When SnZnGePAs [P1] is calculated with r²SCAN, the elastic Debye temperature is 321.2 K.

We ran r²SCAN on CuPd [Pmmn] (constrained to the PdAg lattice) and found that its elastic Debye temperature is 207.6 K.